{"formula": "CaGaN", "sg": "P4/nmm", "case": "dilute limit of Al doping", "xc": "r²SCAN", "remark": "it replaces Ga", "solution energy E_sol at solute saturation [eV]": 1.50, "solute-induced volume change [Å³ per solute atom]": 0.6}
{"formula": "Sr₂AuN", "sg": "Cmcm", "case": "dilute limit of Si doping", "xc": "r²SCAN", "remark": "it replaces Sr", "solution energy E_sol at solute saturation [eV]": 1.28, "solute-induced volume change [Å³ per solute atom]": -25.1}
{"formula": "D019 Co3Pt", "sg": "P63/mmc", "case": "dilute Ge solute", "xc": "r²SCAN", "remark": "it replaces Co", "solution energy E_sol at solute saturation [eV]": 0.55, "solute-induced volume change [Å³ per solute atom]": 3.7}
{"formula": "Nb₃Si₂", "sg": "P4/mbm", "case": "dilute limit of Sb doping", "xc": "r²SCAN", "remark": "it replaces Nb", "solution energy E_sol at solute saturation [eV]": 2.13, "solute-induced volume change [Å³ per solute atom]": 1.9}
{"formula": "D022 TiAl₃", "case": "dilute limit of W doping", "xc": "r²SCAN", "remark": "it replaces Ti", "solution energy E_sol at solute saturation [eV]": -0.24, "solute-induced volume change [Å³ per solute atom]": -4.8}
{"formula": "Fe7Al", "sg": "I4/mmm", "case": "dilute V solute", "xc": "r²SCAN", "remark": "it replaces Al", "solution energy E_sol at solute saturation [eV]": 0.02, "solute-induced volume change [Å³ per solute atom]": -1.1, "impurity moment μ_imp [Bohr magnetons]": -1.8}
{"formula": "alpha-SnO", "sg": "P4/nmm", "case": "dilute F solute on O's site", "xc": "r2SCAN+rVV10", "solution energy E_sol at solute saturation [eV]": 0.74, "solute-induced volume change [Å³ per solute atom]": -3.5, "strongest impurity–vacancy binding energy (vacancy on a neighbouring site) [eV]": 1.19}
{"formula": "Fe3Si", "sg": "Fm-3m", "case": "dilute Ga solute", "xc": "r²SCAN", "remark": "it replaces Si", "solution energy E_sol at solute saturation [eV]": 0.42, "solute-induced volume change [Å³ per solute atom]": 4.1}
{"formula": "Sr₂CuMnO₃S", "sg": "P4/nmm", "case": "dilute limit of Al doping", "xc": "r²SCAN", "remark": "it replaces Mn", "solution energy E_sol at solute saturation [eV]": 0.13, "solute-induced volume change [Å³ per solute atom]": -4.4}
{"formula": "tau-boride U₂Co₂₁B₆", "case": "dilute limit of Mn doping", "xc": "r²SCAN", "remark": "it replaces Co", "solution energy E_sol at solute saturation [eV]": -0.15, "solute-induced volume change [Å³ per solute atom]": 2.5, "impurity moment μ_imp [Bohr magnetons]": 3.5}
{"formula": "SrMg₄Sn₂", "sg": "P4₂/mnm", "case": "dilute limit of Mn doping", "xc": "r²SCAN", "remark": "it replaces Mg", "solution energy E_sol at solute saturation [eV]": 0.45, "solute-induced volume change [Å³ per solute atom]": -8.1, "impurity moment μ_imp [Bohr magnetons]": 4.2}
{"formula": "VNiP", "sg": "Pnma", "case": "dilute limit of Cr doping", "xc": "r²SCAN", "remark": "it replaces V", "solution energy E_sol at solute saturation [eV]": 0.08, "solute-induced volume change [Å³ per solute atom]": 0.6, "impurity moment μ_imp [Bohr magnetons]": 2.8}
{"formula": "ThPtGa", "sg": "P-62m", "case": "dilute limit of Si doping", "xc": "r²SCAN", "remark": "it replaces Ga", "solution energy E_sol at solute saturation [eV]": 0.72, "solute-induced volume change [Å³ per solute atom]": -1.4}
{"formula": "WC-type MoP", "case": "dilute boron at the phosphorus position", "xc": "r²SCAN", "solution energy E_sol at solute saturation [eV]": 0.87, "solute-induced volume change [Å³ per solute atom]": -6.2}
{"formula": "Zr₃Al₃C₅", "sg": "P6₃/mmc", "case": "dilute oxygen at the carbon position", "xc": "r²SCAN", "solution energy E_sol at solute saturation [eV]": 1.19, "solute-induced volume change [Å³ per solute atom]": -1.3}
{"formula": "NbO", "sg": "Pm-3m", "case": "dilute limit of Si doping", "xc": "r²SCAN", "remark": "it replaces Nb", "solution energy E_sol at solute saturation [eV]": 3.70, "solute-induced volume change [Å³ per solute atom]": 0.0}